Computed values

When an O atom (bonded to 1 In, 1 Ga and 1 Zn; 3.47 Å from the defect) at an O vacancy (charge +2; the missing O was bonded to 2 In and 2 Zn; nearest metals In at 2.0 Å, Zn at 2.2 Å, Zn at 2.3 Å, Ga at 3.4 Å and Ga at 3.8 Å) in low-density a-InGaZnO₄ (ρ = 5.24 g/cm³) is calculated with r2SCAN (remark: such values missed their lab check; a learned potential made the glass; includes a lasting rearrangement of the glass), the C_Q (e²qQ/h) of ¹⁷O is 4.24 MHz and the EFG asymmetry parameter η is 0.47.